Computed values

transition-state theory on ωB97M-V//r2SCAN+rVV10 gives the reaction [C2H2N3]* + MoO2Cl2 → Cl* + [C2H2N3]MoO2Cl at a full inhibitor layer of 1,2,4-triazole (bound by triazole + NH2* → C2H2N3* + NH3; 3.4 per nm²), less one molecule per cell, on amorphous Si3N4 with 4.3×10¹⁴ cm⁻² NH2 and 4.3×10¹⁴ cm⁻² NH (1.16 nm² surface unit cell, gas-phase pressure of 10 Pa) (remark: not checked against measurements; its edge-sharing tetrahedra may be unusually reactive; one patch of a glass that a learned potential made; the slab has a lower form; with estimated vibrations) a base-10 logarithm of the unimolecular rate constant from the adsorbed state in s⁻¹ at 400 °C of -9.2.
optB88-vdW//rev-vdW-DF2 predicts that CO adlayer on the Mo(111) surface (supercell area of 1.2 nm²) has a mean adsorption energy per adsorbate at 0.8 per nm² (negative values mean binding) of -1.92 eV, a mean adsorption energy per adsorbate at 3.3 per nm² (negative values mean binding) of -2.08 eV, a mean adsorption energy per adsorbate at 5.8 per nm² (negative values mean binding) of -2.10 eV, a mean adsorption energy per adsorbate at 7.5 per nm² (negative values mean binding) of -2.01 eV, a mean adsorption energy per adsorbate at 9.2 per nm² (negative values mean binding) of -1.91 eV and a mean adsorption energy per adsorbate at 11.6 per nm² (negative values mean binding) of -1.71 eV.